DFT results

* α-cristobalite SiO2(101) surface with 4.9 single silanol groups per nm², band of the skeletal bend at CH bonded to two C and Hf (the lower in wavenumber of 2 such; 2 modes per cell) at the reacting site before the step O-Hf(C5H5)(NMe2)(OH)* + H2O → O-Hf(C5H5)(OH)2* + HNMe2 (earlier: HfCp(NMe2)3 binds at O-H and loses NMe2 as HNMe2, then H2O replaces the grafted group's NMe2 with OH, releasing HNMe2), supercell cross-section 1.6 nm²: r²SCAN+rVV10 (remark: such values missed their lab check in r2SCAN+rVV10) intensity-weighted harmonic frequency ΣI_iω_i/ΣI_i 629 cm-1, harmonic wavenumber with deuterium substituted for hydrogen 552 cm-1